Simulation summary

compound & symmetry & method & result \\
\hline
Y2Ni3PdP4 & P-4m2 & r2SCAN & stiffness coefficient c$_{11}$ 216 GPa; stiffness coefficient c$_{12}$ 111 GPa; stiffness coefficient c$_{13}$ 113 GPa; stiffness coefficient c$_{33}$ 251 GPa; stiffness coefficient c$_{44}$ 77.1 GPa; stiffness coefficient c$_{66}$ 49.0 GPa \\
SmCuW$_{2}$O$_{8}$ & P-1, No. 2 & r2SCAN & stiffness coefficient c$_{11}$ 230 GPa; stiffness coefficient c$_{12}$ 95.5 GPa; stiffness coefficient c$_{13}$ 87.6 GPa; stiffness coefficient c$_{22}$ 171 GPa; stiffness coefficient c$_{23}$ 50.8 GPa; stiffness coefficient c$_{33}$ 136 GPa \\